Computed values

Crystal & System & Method & Remark & Result \\
\hline
V_O with 2 added H near the a-ZrO2/a-SiO2 interface & 1.2 Å into the amorphous ZrO2 from interface 1 & HSE & one site in one model; a metastable level; the passivant doesn't stay bonded at the defect; the defect moves or rebonds away from this site; a nearby site is lower; a lower state of another sort isn't counted; this method missed its lab check & (+4/+3) charge transition level above the a-ZrO2 VBM 4.09 eV \\
an O vacancy with 2 N in place of 2 O beside it near the interface of amorphous ZrO2 on amorphous Al2O3 & 0.1 Å into the amorphous Al2O3 from interface 1 & r²SCAN & one site in one model; a metastable level in HSE06; the glass itself may hold the carrier; the defect moves or rebonds away from this site; includes a wider rearrangement of the stack; the same calculation in HSE06 missed its lab check & (0/-1) charge transition level above the a-ZrO2 VBM 3.72 eV; (-1/-2) charge transition level above the a-ZrO2 VBM 3.64 eV \\